| Formula | Space group | System | Functional | Remark | Nearest-neighbor distance of Hf in bulk, q = +1 [Å] | Löwdin charge of Hf in the bulk, charge state +1 [e] | Hirshfeld moment on the Hf atom in the bulk crystal (q = +1) [μB] |
|---|---|---|---|---|---|---|---|
| Si | #227 | Lomer edge dislocation with an Hf interstitial, Burgers vector 1/2⟨110⟩, line along ⟨110⟩, glide plane (001), core structure: 5/7 ring, one defect per 15.4 Å of line | r2SCAN | the crystal between the cell's cores is strongly sheared | 2.51 | 0.06 | 0.80 |